DFT results

[HSE06] monoclinic HfO₂, complex formed by an O vacancy and a substitutional Ba impurity at the Hf site (V_O–Ba_Hf), O sublattice position coordinated by 3 Hf atoms, mean separation 2.08 Å, total spin magnetization 0 μB (charge state 0), 1 μB (charge state -1) (remark: such energies were too low in their lab check): vertical photoionization energy for electron emission from charge state -1 = 2.33 eV